First-principles data

When Pb on Cu sites at the Σ9 (221)[1-10] STGB in fcc Cu (one Pb atom per 0.39 nm² of boundary, pulled along its normal at 0 K with the lateral lattice held, 80-site bicrystal 5.1 Å across at its narrowest with boundaries 12 Å apart, strain counted from the clean bicrystal's length, tension positive) is calculated with DFT (PBEsol), the normal stress at 0% strain is -4.9 GPa, the normal stress at 3% strain is 0.2 GPa, the normal stress at 6% strain is 4.5 GPa, the normal stress at 9% strain is 8.3 GPa, the normal stress at 12% strain is 10.1 GPa and the normal stress at 15% strain is 12.9 GPa.